Relaxed structures from a DFT study of a regular O atom near the interface of amorphous SiO2 on β-Ga2O3(-201)

They can include metastable forms and reference structures, such as a clean host or a free molecule. Learned potentials proposed many of the starting structures, and made any amorphous part.

A reaction's end (Ga60HO156Si33, charge +1), relaxed in r2SCAN:
250
Lattice="10.5862 0 0 0.3246 10.5813 0 0 0 27.0751" pbc="T T T"
Ga 4.098 6.844 0.317
Ga 7.997 0.599 0.384
Ga 10.267 2.889 0.656
Ga 1.764 4.763 0.695
O 9.79 1.104 0.836
O 3.517 5.167 0.839
O 5.828 7.18 0.9
O 8.052 9.397 0.893
O 1.434 3.025 1.119
O 8.968 6.536 1.052
O 2.071 0.327 1.229
Ga 6.379 8.844 1.33
O 10.764 8.884 1.267
O 6.944 1.645 1.418
O 3.034 8.005 1.39
O 4.119 2.38 1.481
O 6.298 4.478 1.459
O 5.136 10.115 1.53
O 9.073 3.862 1.581
O 0.835 5.98 1.687
Ga 4.562 4.091 2.217
Ga 0.158 0.078 2.286
Ga 5.319 1.215 2.347
Ga 7.444 3.242 2.313
Ga 6.588 6.107 2.327
Ga 9.037 8.46 2.274
Ga 2.479 2.097 2.414
Ga 1.479 7.546 2.437
Ga 3.53 9.609 2.429
Ga 9.696 5.462 2.542
O 7.207 7.998 2.978
O 0.793 1.526 3.318
O 1.71 9.314 3.335
O 9.528 10.054 3.265
O 2.985 3.681 3.405
O 5.082 5.68 3.386
O 10.046 7.286 3.417
O 3.491 0.745 3.467
O 5.786 2.875 3.461
O 7.957 5.312 3.452
O 6.367 0.099 3.643
O 8.534 2.28 3.662
O 0.134 4.382 3.739
O 4.542 8.538 3.684
O 2.32 6.536 3.797
Ga 8.036 0.604 4.171
Ga 10.231 2.684 4.203
Ga 1.848 4.817 4.24
Ga 4.049 6.87 4.266
Ga 6.202 9.041 4.264
Ga 1.546 9.419 5.227
Ga 3.418 0.935 5.309
Ga 5.596 3.08 5.267
Ga 7.775 5.224 5.294
Ga 9.939 7.317 5.285
O 5.097 1.41 5.888
O 7.282 3.555 5.877
O 9.462 5.65 5.904
O 1.027 7.772 5.866
O 3.217 9.84 5.859
O 0.056 0.037 6.009
O 6.582 6.417 6.019
O 8.726 8.509 5.99
O 7.891 0.715 6.051
O 2.26 2.143 6.08
O 10.095 2.812 6.076
O 4.439 4.256 6.08
O 1.68 4.913 6.104
O 3.85 7.029 6.109
O 6.018 9.166 6.088
Ga 9.393 10.037 7.025
Ga 6.101 0.358 7.122
Ga 0.703 1.558 7.075
Ga 8.305 2.457 7.067
Ga 2.898 3.667 7.113
Ga 10.512 4.542 7.106
Ga 5.056 5.789 7.095
Ga 2.086 6.665 7.081
Ga 7.201 7.922 7.098
Ga 4.237 8.799 7.116
O 9.504 1.215 8.076
O 3.279 5.411 8.116
O 0.544 6.075 8.138
O 5.451 7.548 8.092
O 2.69 8.194 8.119
O 7.62 9.676 8.081
O 4.864 10.35 8.129
O 6.788 1.87 8.186
O 1.106 3.31 8.158
O 8.958 3.938 8.184
O 1.699 0.494 8.331
O 6.094 4.724 8.327
O 8.243 6.819 8.3
O 10.405 8.96 8.258
O 3.918 2.616 8.384
Ga 9.94 7.278 8.814
Ga 1.515 9.391 8.848
Ga 7.778 5.145 8.899
Ga 3.381 0.944 8.967
Ga 5.601 3.062 8.959
Ga 9.339 1.352 9.903
Ga 5.262 7.687 9.943
Ga 7.42 9.833 9.938
Ga 0.95 3.427 10.025
Ga 3.123 5.531 9.958
O 6.98 8.109 10.418
O 9.137 10.273 10.426
O 4.809 5.988 10.475
O 0.39 1.784 10.6
O 2.62 3.893 10.624
O 9.816 7.314 10.675
O 4.182 8.933 10.681
O 1.316 9.434 10.69
O 5.983 0.37 10.843
O 3.147 1.153 10.788
O 5.602 3.244 10.825
O 7.651 5.203 10.783
O 2.031 6.776 10.764
O 10.355 4.579 10.931
O 8.3 2.297 11.26
Ga 7.978 7.043 11.589
Ga 10.22 9.176 11.587
Ga 0.493 6.187 11.669
Ga 2.693 8.379 11.731
Ga 5.735 4.939 11.777
Ga 1.485 0.698 11.893
Ga 4.659 10.46 11.949
Ga 6.41 1.858 11.978
Ga 3.546 2.799 11.993
Ga 8.772 4.149 11.978
O 8.658 8.644 12.465
O 6.37 6.473 12.641
O 10.384 0.158 12.657
O 2.935 10.007 12.693
O 4.758 1.594 12.799
O 4.21 4.415 12.836
O 0.695 7.856 12.817
Ga 9.126 1.413 12.855
O 1.932 2.305 12.931
O 8.964 5.954 12.945
O 1.403 5.17 13.022
O 3.644 7.297 13.007
O 6.972 3.689 13.174
O 5.688 9.39 13.187
O 9.676 3.102 13.348
O 7.501 0.761 13.403
Ga 3.095 5.681 13.536
Ga 7.47 9.523 13.5
Ga 0.838 3.538 13.713
Ga 5.379 7.648 13.708
Si 8.394 6.598 14.403
Si 0.547 7.873 14.442
O 7.369 7.872 14.526
Si 6.971 3.905 14.81
O 0.875 9.377 14.923
O 9.76 7.242 15.04
O 1.646 6.868 15.073
O 7.776 5.281 15.168
O 4.816 7.286 15.407
O 7.68 2.604 15.543
O 5.494 3.962 15.513
O 0.742 4.169 15.45
O 3.14 5.162 15.637
O 9.275 0.394 15.692
Si 1.502 5.49 15.933
Si 0.52 10.399 16.091
O 1.112 1.153 16.333
Si 8.076 1.277 16.313
Si 4.176 4.13 16.411
O 3.223 2.823 16.49
Si 4.844 8.103 16.748
O 3.9 9.451 16.85
O 6.889 0.465 17.007
O 6.375 8.575 17.12
Si 2.111 2.013 17.32
O 0.959 5.907 17.38
O 0.544 9.528 17.436
H 9.913 2.068 17.519
O 8.971 1.848 17.694
O 4.491 4.641 17.924
O 4.247 7.224 17.997
Si 6.744 9.833 18.045
O 8.025 4.177 18.172
O 2.987 1.085 18.279
O 1.137 2.891 18.309
Si 3.804 10.141 18.325
Si 10.769 6.271 18.749
O 9.145 6.433 18.687
Si 4.852 5.978 18.808
O 6.461 6.213 18.818
O 5.359 10.174 18.86
Si 8.364 2.833 18.965
Si 1.012 9.196 18.953
O 7.997 9.541 19.035
Si 7.871 5.526 19.092
O 2.594 9.441 19.168
O 0.759 7.651 19.308
O 7.046 2.136 19.535
O 0.524 5.058 19.749
Si 0.594 3.454 19.758
O 10.555 10.109 19.816
O 9.667 2.856 19.887
O 4.28 5.942 20.318
Si 9.018 9.795 20.283
O 7.878 4.943 20.601
O 8.135 0.471 21.11
Si 6.934 1.527 21.075
O 1.401 3.031 21.051
O 5.503 0.839 21.308
O 9.113 8.553 21.308
O 3.32 10.272 21.727
Si 4.37 5.612 21.926
O 7.313 2.747 22.049
Si 7.277 4.368 22.012
O 3.561 2.3 22.131
O 5.716 4.736 22.125
Si 4.13 0.807 22.18
Si 2.348 3.327 22.338
O 3.015 4.796 22.306
O 0.884 8.788 22.537
Si 9.825 8.661 22.779
Si 2.165 9.773 22.828
O 4.498 6.883 22.917
O 8.26 4.939 23.139
O 1.194 0.591 23.281
O 9.277 10.02 23.488
O 9.306 7.352 23.575
O 4.524 0.536 23.719
O 1.488 3.087 23.709
O 3.063 9.188 24.029
Si 8.258 6.224 24.135
O 6.715 6.625 24.241
Si 0.937 1.713 24.396
Si 5.212 7.188 24.382
O 5.538 8.772 24.618
O 9.944 1.6 24.74
Si 4.402 9.89 24.66
Si 9.004 0.247 24.895
O 8.714 5.786 25.599
O 4.27 6.7 25.581
O 7.686 0.733 25.658
O 1.698 1.412 25.804
O 9.928 9.684 25.893
O 4.089 10.441 26.146
O 0.227 7.221 26.299
O 1.8 9.368 26.329
Si 2.263 0.153 26.679
O 10.711 4.625 26.708
Si 0.369 8.769 26.693
Si 9.786 6.03 26.767

A reaction's end (Ga60HO156Si33, charge +1), relaxed in r2SCAN:
250
Lattice="10.5862 0 0 0.3246 10.5813 0 0 0 27.0751" pbc="T T T"
Ga 4.103 6.87 0.315
Ga 8.002 0.617 0.399
Ga 10.271 2.905 0.665
Ga 1.768 4.779 0.692
O 9.801 1.115 0.831
O 3.524 5.185 0.816
O 5.834 7.197 0.897
O 8.057 9.411 0.887
O 1.445 3.034 1.096
O 8.971 6.555 1.061
O 2.088 0.336 1.226
Ga 6.385 8.861 1.338
O 10.763 8.905 1.262
O 6.947 1.663 1.424
O 3.039 8.021 1.396
O 4.127 2.394 1.48
O 6.304 4.492 1.459
O 5.142 10.131 1.537
O 9.076 3.878 1.584
O 0.838 5.996 1.683
Ga 4.567 4.107 2.214
Ga 0.161 0.088 2.29
Ga 7.447 3.259 2.325
Ga 6.593 6.122 2.327
Ga 9.042 8.471 2.274
Ga 5.324 1.23 2.358
Ga 2.485 2.111 2.408
Ga 1.486 7.556 2.444
Ga 3.537 9.622 2.441
Ga 9.7 5.476 2.551
O 7.213 8.011 2.977
O 0.798 1.543 3.306
O 1.713 9.327 3.336
O 9.53 10.066 3.262
O 2.985 3.7 3.389
O 5.083 5.695 3.378
O 10.054 7.298 3.419
O 3.496 0.76 3.47
O 5.79 2.889 3.466
O 7.959 5.321 3.455
O 6.376 0.107 3.644
O 8.543 2.288 3.662
O 0.143 4.39 3.736
O 4.552 8.547 3.686
O 2.328 6.545 3.797
Ga 8.043 0.615 4.179
Ga 10.238 2.694 4.209
Ga 1.854 4.828 4.246
Ga 4.056 6.88 4.273
Ga 6.211 9.051 4.272
Ga 1.549 9.427 5.235
Ga 3.421 0.942 5.316
Ga 5.6 3.087 5.275
Ga 7.779 5.231 5.3
Ga 9.942 7.326 5.291
O 5.103 1.413 5.886
O 7.289 3.559 5.876
O 9.469 5.655 5.899
O 1.034 7.776 5.864
O 3.223 9.844 5.855
O 0.057 0.046 6.009
O 6.583 6.424 6.019
O 8.728 8.517 5.99
O 7.896 0.722 6.056
O 2.262 2.15 6.08
O 10.101 2.818 6.079
O 4.44 4.263 6.079
O 1.684 4.92 6.107
O 3.854 7.035 6.113
O 6.022 9.171 6.093
Ga 9.396 10.043 7.034
Ga 6.104 0.364 7.13
Ga 0.706 1.564 7.083
Ga 8.308 2.463 7.076
Ga 2.901 3.672 7.12
Ga 10.515 4.548 7.112
Ga 5.059 5.794 7.102
Ga 2.089 6.671 7.088
Ga 7.205 7.928 7.104
Ga 4.24 8.804 7.124
O 9.507 1.22 8.083
O 3.282 5.415 8.12
O 0.546 6.082 8.137
O 5.454 7.551 8.097
O 2.691 8.201 8.12
O 7.623 9.68 8.085
O 4.865 10.356 8.128
O 6.789 1.876 8.185
O 1.11 3.315 8.161
O 8.961 3.947 8.181
O 1.705 0.495 8.328
O 6.1 4.725 8.326
O 8.249 6.821 8.297
O 10.411 8.961 8.255
O 3.923 2.618 8.384
Ga 9.943 7.283 8.823
Ga 7.781 5.149 8.905
Ga 1.518 9.396 8.855
Ga 3.384 0.947 8.975
Ga 5.604 3.065 8.967
Ga 9.345 1.347 9.916
Ga 7.425 9.829 9.947
Ga 0.956 3.423 10.032
Ga 3.128 5.528 9.966
Ga 5.269 7.68 9.953
O 6.989 8.102 10.418
O 9.145 10.262 10.423
O 4.817 5.98 10.478
O 0.404 1.777 10.596
O 2.628 3.888 10.625
O 9.819 7.311 10.681
O 4.187 8.928 10.684
O 1.318 9.428 10.695
O 5.978 0.37 10.833
O 3.149 1.15 10.792
O 5.608 3.239 10.83
O 7.657 5.199 10.786
O 2.034 6.771 10.768
O 10.36 4.575 10.932
O 8.311 2.294 11.261
Ga 7.983 7.04 11.6
Ga 10.222 9.174 11.6
Ga 0.495 6.182 11.677
Ga 2.696 8.376 11.735
Ga 5.742 4.929 11.787
Ga 1.489 0.696 11.901
Ga 6.417 1.847 11.984
Ga 3.55 2.794 12
Ga 8.776 4.139 11.98
Ga 4.665 10.454 11.956
O 8.659 8.641 12.476
O 6.377 6.468 12.64
O 10.387 0.159 12.657
O 2.939 10.003 12.695
O 4.76 1.587 12.8
O 4.212 4.411 12.842
O 0.695 7.847 12.823
Ga 9.126 1.408 12.882
O 1.935 2.303 12.934
O 8.965 5.944 12.949
O 1.407 5.163 13.027
O 3.649 7.294 13.008
O 6.976 3.673 13.177
O 5.697 9.38 13.193
O 7.491 0.754 13.369
O 9.68 3.099 13.353
Ga 3.098 5.679 13.54
Ga 7.479 9.517 13.526
Ga 0.84 3.531 13.724
Ga 5.386 7.638 13.708
Si 8.398 6.575 14.415
Si 0.546 7.865 14.45
O 7.378 7.856 14.538
Si 6.982 3.866 14.82
O 0.859 9.367 14.93
O 1.658 6.866 15.076
O 9.77 7.21 15.05
O 7.781 5.254 15.172
O 4.833 7.235 15.399
O 5.496 3.949 15.512
O 0.743 4.169 15.455
O 7.663 2.566 15.556
O 9.229 0.351 15.653
O 3.139 5.147 15.651
Si 1.504 5.487 15.931
Si 0.471 10.409 16.08
O 1.104 1.136 16.279
Si 8.069 1.242 16.366
O 3.216 2.77 16.42
Si 4.163 4.08 16.389
Si 4.843 8.027 16.754
O 3.904 9.379 16.843
O 6.805 0.361 16.88
O 6.363 8.473 17.186
Si 2.089 1.984 17.256
O 0.95 5.913 17.379
O 0.53 9.524 17.428
O 8.836 1.678 17.744
O 4.449 4.543 17.929
O 4.229 7.129 17.98
Si 6.716 9.81 18
O 2.945 1.044 18.227
O 8.228 4.172 18.205
O 1.231 2.933 18.303
Si 3.793 10.113 18.292
Si 10.717 6.297 18.71
O 9.101 6.508 18.663
Si 8.316 2.714 18.817
Si 4.84 5.885 18.785
O 6.452 6.066 18.781
O 5.343 10.177 18.837
Si 1.014 9.186 18.929
O 7.968 9.591 19.026
Si 7.906 5.507 19.097
O 2.597 9.407 19.157
O 0.738 7.645 19.312
O 6.968 2.282 19.575
Si 0.668 3.474 19.699
O 0.368 5.033 19.705
O 10.576 10.113 19.812
O 9.681 2.716 19.91
Si 9.019 9.839 20.233
O 4.282 5.893 20.304
H 9.639 1.977 20.559
O 7.936 4.989 20.628
O 8.251 0.632 20.989
Si 6.939 1.593 21.076
O 1.346 3.068 21.066
O 9.051 8.645 21.312
O 5.568 0.814 21.363
O 3.336 10.259 21.708
Si 4.39 5.603 21.911
O 3.559 2.291 22.003
Si 7.314 4.404 22.021
O 7.37 2.776 22.077
O 5.744 4.739 22.122
Si 4.137 0.804 22.157
Si 2.37 3.321 22.321
O 3.038 4.783 22.3
O 0.858 8.822 22.512
Si 9.797 8.723 22.769
Si 2.157 9.786 22.802
O 4.498 6.879 22.894
O 1.191 0.619 23.225
O 8.284 4.975 23.159
O 9.266 10.094 23.469
O 9.283 7.413 23.567
O 4.449 0.602 23.724
O 1.546 3.078 23.705
O 3.035 9.21 24.02
Si 8.26 6.269 24.142
O 6.711 6.648 24.236
Si 0.975 1.708 24.39
Si 5.211 7.222 24.353
O 5.539 8.816 24.505
Si 4.386 9.909 24.637
O 9.983 1.623 24.743
Si 9.022 0.283 24.902
O 8.714 5.836 25.606
O 4.276 6.779 25.572
O 7.713 0.773 25.669
O 1.751 1.387 25.776
O 9.948 9.694 25.861
O 4.114 10.403 26.148
O 0.233 7.235 26.302
O 1.812 9.366 26.335
Si 2.291 0.139 26.685
O 10.706 4.642 26.707
Si 0.374 8.783 26.692
Si 9.79 6.05 26.777

A reaction's end (Ga60HO156Si33, charge +1), relaxed in r2SCAN:
250
Lattice="10.5862 0 0 0.3246 10.5813 0 0 0 27.0751" pbc="T T T"
Ga 4.099 6.849 0.312
Ga 7.995 0.606 0.374
Ga 10.265 2.901 0.652
Ga 1.763 4.771 0.693
O 9.789 1.114 0.826
O 3.517 5.174 0.841
O 5.826 7.186 0.9
O 8.05 9.407 0.893
O 1.434 3.032 1.109
O 8.971 6.55 1.054
O 2.067 0.345 1.215
Ga 6.378 8.851 1.328
O 10.764 8.897 1.263
O 6.945 1.651 1.414
O 3.03 8.015 1.379
O 4.12 2.388 1.48
O 6.299 4.485 1.462
O 5.136 10.123 1.527
O 9.073 3.871 1.581
O 0.835 5.987 1.687
Ga 4.562 4.098 2.219
Ga 0.155 0.087 2.278
Ga 5.321 1.222 2.345
Ga 7.445 3.247 2.312
Ga 6.588 6.115 2.33
Ga 9.037 8.466 2.271
Ga 2.478 2.104 2.409
Ga 1.48 7.553 2.434
Ga 3.529 9.616 2.421
Ga 9.696 5.47 2.543
O 7.207 8.004 2.976
O 0.791 1.534 3.312
O 1.712 9.322 3.329
O 9.529 10.061 3.261
O 2.983 3.687 3.403
O 5.082 5.685 3.388
O 10.049 7.293 3.417
O 3.488 0.75 3.463
O 5.787 2.88 3.462
O 7.959 5.32 3.454
O 6.368 0.105 3.642
O 8.535 2.285 3.662
O 0.135 4.388 3.74
O 4.541 8.543 3.679
O 2.321 6.543 3.795
Ga 8.038 0.609 4.17
Ga 10.232 2.689 4.204
Ga 1.849 4.823 4.24
Ga 4.049 6.877 4.267
Ga 6.201 9.046 4.262
Ga 1.548 9.421 5.224
Ga 3.418 0.935 5.307
Ga 5.6 3.08 5.269
Ga 7.78 5.224 5.296
Ga 9.942 7.318 5.285
O 5.098 1.409 5.886
O 7.286 3.555 5.878
O 9.466 5.651 5.905
O 1.031 7.773 5.865
O 3.219 9.839 5.857
O 0.059 0.037 6.01
O 6.585 6.416 6.022
O 8.729 8.509 5.99
O 7.895 0.715 6.051
O 2.263 2.142 6.084
O 10.099 2.813 6.079
O 4.443 4.254 6.084
O 1.684 4.915 6.106
O 3.853 7.029 6.111
O 6.02 9.164 6.086
Ga 9.396 10.036 7.026
Ga 6.104 0.357 7.12
Ga 0.705 1.557 7.079
Ga 8.309 2.457 7.072
Ga 2.901 3.666 7.115
Ga 10.515 4.543 7.11
Ga 5.06 5.789 7.097
Ga 2.088 6.665 7.083
Ga 7.205 7.921 7.097
Ga 4.238 8.798 7.118
O 9.508 1.215 8.083
O 3.282 5.41 8.121
O 0.548 6.076 8.142
O 5.454 7.546 8.095
O 2.692 8.191 8.124
O 7.623 9.673 8.078
O 4.866 10.349 8.126
O 6.79 1.868 8.181
O 1.109 3.312 8.164
O 8.962 3.94 8.185
O 1.703 0.492 8.332
O 6.098 4.723 8.33
O 8.246 6.819 8.302
O 10.408 8.958 8.258
O 3.92 2.616 8.39
Ga 9.943 7.278 8.82
Ga 1.517 9.39 8.849
Ga 7.781 5.145 8.902
Ga 3.385 0.941 8.968
Ga 5.606 3.058 8.959
Ga 9.35 1.345 9.916
Ga 5.268 7.676 9.948
Ga 7.424 9.825 9.935
Ga 0.954 3.422 10.031
Ga 3.13 5.521 9.963
O 6.986 8.103 10.422
O 9.14 10.262 10.424
O 4.817 5.978 10.484
O 0.407 1.775 10.6
O 2.623 3.888 10.638
O 9.821 7.309 10.681
O 4.184 8.921 10.683
O 1.319 9.418 10.692
O 5.974 0.364 10.819
O 3.149 1.146 10.79
O 5.616 3.232 10.824
O 7.659 5.2 10.787
O 2.037 6.745 10.801
O 10.365 4.567 10.955
O 8.322 2.294 11.268
Ga 7.983 7.041 11.597
Ga 10.219 9.172 11.591
Ga 0.481 6.176 11.696
Ga 2.694 8.371 11.734
Ga 5.762 4.926 11.779
Ga 1.491 0.692 11.898
Ga 4.667 10.445 11.95
Ga 6.424 1.833 11.966
Ga 3.559 2.78 11.987
Ga 8.774 4.136 11.992
O 8.665 8.638 12.482
O 10.389 0.157 12.654
O 6.379 6.467 12.651
O 2.94 9.999 12.694
O 4.769 1.58 12.793
O 4.226 4.394 12.83
O 0.702 7.843 12.825
Ga 9.13 1.405 12.893
O 1.947 2.297 12.945
O 8.981 5.954 12.944
O 3.652 7.293 13.012
O 1.387 5.161 13.09
O 7.001 3.699 13.162
O 5.698 9.376 13.185
O 7.488 0.752 13.351
O 9.689 3.095 13.378
Ga 3.109 5.664 13.485
Ga 7.478 9.519 13.522
Ga 0.849 3.508 13.75
Ga 5.389 7.64 13.722
Si 8.407 6.59 14.408
Si 0.549 7.876 14.448
O 7.378 7.862 14.543
Si 7.014 3.887 14.808
O 0.861 9.377 14.92
O 9.776 7.223 15.049
O 1.662 6.894 15.099
O 7.821 5.264 15.169
O 4.807 7.296 15.415
O 7.669 2.573 15.519
O 5.528 4.006 15.491
O 0.793 4.132 15.53
O 9.246 0.392 15.622
O 3.155 5.155 15.642
Si 1.536 5.513 15.927
Si 0.481 10.442 16.044
O 1.157 1.169 16.152
Si 8.096 1.283 16.375
O 3.316 2.766 16.395
Si 4.214 4.127 16.383
Si 4.818 8.088 16.771
O 6.837 0.404 16.898
O 3.865 9.436 16.872
Si 2.166 1.951 17.134
O 6.333 8.544 17.187
H 0.671 3.573 17.407
O 0.936 5.868 17.376
O 0.585 9.64 17.428
O 8.909 1.746 17.696
O 4.46 4.593 17.92
O 4.212 7.176 17.991
Si 6.72 9.863 18.019
O 1.156 3.048 18.101
O 8.095 4.153 18.175
O 2.856 1.086 18.263
Si 3.773 10.152 18.333
Si 10.729 6.309 18.72
O 9.115 6.448 18.668
Si 4.843 5.937 18.796
O 6.449 6.138 18.784
O 5.329 10.257 18.83
Si 8.397 2.725 18.855
Si 1.003 9.245 18.938
O 7.963 9.587 19.032
Si 7.873 5.484 19.084
O 0.742 7.685 19.238
O 2.589 9.449 19.202
O 7.044 2.193 19.559
O 0.495 5.084 19.725
O 9.696 2.818 19.84
Si 0.549 3.495 19.764
O 10.546 10.121 19.819
O 4.279 5.92 20.309
Si 9.001 9.823 20.269
O 7.901 4.985 20.62
O 1.5 3.02 20.918
O 8.153 0.5 21.111
Si 6.95 1.559 21.072
O 5.53 0.838 21.316
O 9.101 8.571 21.289
O 3.344 10.256 21.724
Si 4.38 5.604 21.917
Si 7.295 4.377 22.011
O 3.574 2.28 22.119
O 7.329 2.759 22.073
O 5.728 4.739 22.123
Si 4.157 0.789 22.177
Si 2.369 3.311 22.289
O 3.021 4.782 22.285
O 0.887 8.781 22.514
Si 9.823 8.667 22.756
Si 2.172 9.761 22.812
O 4.491 6.874 22.912
O 8.272 4.94 23.151
O 1.194 0.58 23.25
O 9.282 10.02 23.478
O 1.449 3.075 23.617
O 9.309 7.357 23.556
O 4.529 0.531 23.722
O 3.058 9.184 24.026
Si 8.263 6.235 24.128
O 6.717 6.631 24.226
Si 0.933 1.708 24.357
Si 5.21 7.182 24.376
O 5.531 8.766 24.62
O 9.947 1.593 24.723
Si 4.398 9.886 24.659
Si 8.999 0.246 24.884
O 7.685 0.744 25.648
O 8.713 5.816 25.601
O 4.273 6.689 25.578
O 1.715 1.433 25.762
O 9.907 9.682 25.891
O 4.084 10.444 26.142
O 0.237 7.231 26.302
O 1.783 9.399 26.313
Si 2.258 0.177 26.663
O 10.707 4.637 26.705
Si 0.363 8.783 26.689
Si 9.788 6.045 26.767
